First-principles data

Compound	Space group	Functional	net magnetization [Bohr magnetons per atom]
NaCl-type CsI	-	DFT-r2SCAN	0.00
Na2SrCdSb2	Pmn21	DFT-r2SCAN	0.00
LaFrO2	I-42d, #122	DFT-r2SCAN	0.00
Cs3Cu3P2	R-3m	r2SCAN+rVV10	0.00
AgLuTe2	P2/m, #10	r2SCAN+rVV10	0.00
BaBPO5	P3121, #152	DFT-r2SCAN	0.00
phase III KNO3	-	DFT-r2SCAN	0.00
Bi3Pt3Li4	Imm2, #44	DFT-r2SCAN	0.00
InMgCa	Pnma, #62	DFT-r2SCAN	0.00
Sr2SiS4	P21, #4	r2SCAN+rVV10	0.00
AlC2N3Te	Pmmn, #59	r2SCAN+D4	0.00
K2PaSbO6	Fm-3m	r2SCAN+rVV10	0.00